crystal  space group  case  method  result
Ta3Nb2VC6  C2/m  (010)-oriented surface, 9.3 Å film  PET-OMat-S (machine-learned potential)  surface energy γ 2.83 J/m^2
Ir2CoGa4  R-3m  Ru(Ir), 1 in 8  PBEsol+DMFT  maximum dynamically screened moment of a d shell in the paramagnetic state 0.345 μB; max. d-shell μ_inst 1.436 μB